Q: What does DFT-r2SCAN give for SrCuGa2Al (space group I-4m2)?
A: The ε2 at 0.5 eV excluding the intraband (Drude) term is 42, the ε2 at 0.75 eV excluding the intraband (Drude) term is 28, the ε2 at 1 eV excluding the intraband (Drude) term is 16, the ε2 at 1.25 eV excluding the intraband (Drude) term is 11, the ε2 at 1.5 eV excluding the intraband (Drude) term is 9.8 and the ε2 at 2 eV excluding the intraband (Drude) term is 16.

Q: What does DFT-r2SCAN give for Ca2Pt5Ga4 (space group Fmmm)?
A: The bulk elastic modulus is 120 GPa.

As measured, SrB4O7 (Pmn21) has a density of 4 g/cm³.
Task: estimate the DFT-r2SCAN result for SrB4O7 (space group Pmn21).
Answer: shear modulus 131 GPa, tensile modulus 310 GPa, Poisson coefficient 0.18, ρ 4.01 g/cc, bulk modulus −V(∂P/∂V) 160 GPa and elastic anisotropy index Aᵁ 0.06

Q: What does r2SCAN+rVV10 shifted to the HSE06 gap give for C22H19CuN3O5S (space group P1)?
A: The E_onset (direct absorption, α = 1/μm) is 3.28 eV, the computed optical absorption onset relative to Eg is 0.05 eV, the E_onset (direct absorption, α = 10/μm) is 4.52 eV, the direct absorption coefficient at 589 nm is 0.00 per μm and the theoretical maximum power conversion efficiency of a 0.5 μm thick solar cell from direct absorption is 1.4 %.